When the (100) surface of ZnAl (P4/nmm) (7.0 Å film) is calculated with DFT (PBEsol), the surface energy γ is 1.1 J m⁻².